First-principles data

| Compound | Symmetry | Method | Highest plasma frequency of any direction [eV] | Difference between the highest and the lowest plasma frequency [eV] |
|---|---|---|---|---|
| K4PdAuH8 | C2/m | r²SCAN+rVV10 | 2.17 | 1.09 |
| PrPd6In6 | P6/mmm | r²SCAN+rVV10 | 4.05 | 1.01 |